DFT results

| Crystal | Symmetry | Functional | Result |
|---|---|---|---|
| Ir10CoNi | #139 | LDA | net moment 0.14 μB per atom |
| Ta4CO | C2/m | PBEsol | calculated band gap 0.00 eV |
| RbBaSb | #129 | DD-r²SCANH | calculated band gap 1.99 eV |
| NbMo2Al9 | #69 | HSE06 | energy of formation -0.37 eV per atom |